Simulation summary

With r2SCAN+rVV10, we obtain for C9H9NO3 (P-1) a per-atom electron population of the occupied N(2p) states of 1.9 and a band center ε_2p − E_VBM of occupied N states of -7.93 eV.